DFT results

Within SevenNet-l3i5 (machine-learned potential), VZn3 [Pm-3m] is found to have a bulk modulus of 131 GPa.

Within MACE-MPA-0 (machine-learned potential), ReMoB2 [I41md, tetragonal] is found to have a bulk modulus of 385 GPa.

Al8Cu3Ir [C2, monoclinic] was studied in SevenNet-0 (machine-learned potential), where its bulk modulus equals 95 GPa.

Within SevenNet-0 (machine-learned potential), RbCdBr3 [Pm-3m] is found to have a bulk modulus of 26 GPa.

Ir2PtNiSi4 [Amm2] was studied in PET-OMat-S (machine-learned potential), where its bulk modulus equals 200 GPa.

HfSr2GeO6 [Fm-3m, cubic] was studied in MACE-MPA-0 (machine-learned potential), where its bulk modulus equals 165 GPa.

Experimentally, CdTe (F-43m) has a bulk modulus of 42.9 GPa. Within r2SCAN meta-GGA, cubic CdTe [F-43m, cubic] is found to have a bulk modulus of 40 GPa.

Within PET-OMAD-S (machine-learned potential), ordered Nb0.5Ta0.5Al5 [R-3, rhombohedral] is found to have a bulk modulus of 103 GPa.

Within PET-OMat-S (machine-learned potential), MoTiN2 [R-3m] is found to have a bulk modulus of 313 GPa.

Within SevenNet-0 (machine-learned potential), TiMoCu2 [P4mm] (remark: doubtful: it relaxed to a cell whose proportions differ from the given one's by over 8%) is found to have a bulk modulus of 183 GPa.

Ga2InP3 [P3m1, trigonal] was studied in DFT (PBE), where its bulk modulus equals 69 GPa.

Within MACE-MPA-0 (machine-learned potential), Ti2NbO6 [C222, orthorhombic] is found to have a bulk modulus of 67 GPa.